Interstitial P in Nb3C in Pmmn was studied in DFT-r2SCAN, where its change in the cell's net magnetic moment due to a single phosphorus interstitial equals 0.00 Bohr magnetons.

Within DFT-r2SCAN, P_i in cubic Ti3Ga2N in P4132 is found to have a change in the cell's net magnetic moment due to a single phosphorus interstitial of 0.00 Bohr magnetons.

Within DFT-r2SCAN, interstitial P in MnP-type IrSi in Pnma is found to have a change in the cell's net magnetic moment due to a single phosphorus interstitial of 0.00 Bohr magnetons.

Within DFT-r2SCAN, P_i in orthorhombic Cu5Ge2 in Cmcm is found to have a change in the cell's net magnetic moment due to a single phosphorus interstitial of 0.00 Bohr magnetons.

Within DFT-r2SCAN, P_i in trigonal Co2AlSi2 in P-3m1 is found to have a change in the cell's net magnetic moment due to a single phosphorus interstitial of 0.00 Bohr magnetons.

P_i in spinel Co3S4 was studied in DFT-r2SCAN, where its change in the cell's net magnetic moment due to a single phosphorus interstitial equals 0.78 Bohr magnetons.

Within DFT-r2SCAN, P_i in monoclinic Sc5TaN6 in C2/m is found to have a change in the cell's net magnetic moment due to a single phosphorus interstitial of 0.00 Bohr magnetons.